At the r2SCAN level, an In atom (bonded to 5 O; to 6 O without the defect; 2.43 Å from the defect) at an O vacancy (charge +2; the missing O was bonded to 2 In and 1 Zn; nearest metals Zn at 2.1 Å, In at 2.2 Å, In at 2.4 Å, Ga at 3.1 Å and Ga at 3.4 Å) in amorphous form of InGaZnO$_4$ (remark: not checked against measurements; a learned potential made the glass; without the cell's charged background, about 0.2 eV higher per unit of positive charge; with the core hole its sign may differ) shows an initial-state In 1s core-level shift (CLS) from the mean In binding energy in the defect-free film of 0.15 eV and a ΔE$_B$(In 1s, initial state) with respect to the same site in the defect-free cell of 0.63 eV.